compound  symmetry  system  functional  atomic volume [Å^3/atom]
trigonal Ga4TeSe3  P3m1, trigonal  +0.8% biaxial strain in the (0001) plane  PET-OMat-S+D3(BJ) (machine-learned potential)  26.0